1. lattice diffusion of Ar in Rh: RPBE (remark: the same calculation in r2SCAN missed its lab check) relative energy of substitutional Ar, referenced to the most stable Ar state there 0.00 eV, energy difference between the substitutional Ar–vacancy pair on Rh sites and the most stable state of Ar there 0.38 eV